Calculations on ordered CdS$_{0.75}$Se$_{0.25}$ in I4/mmm with mBEEF yield a cell volume per atom of 21.3 Å³/atom.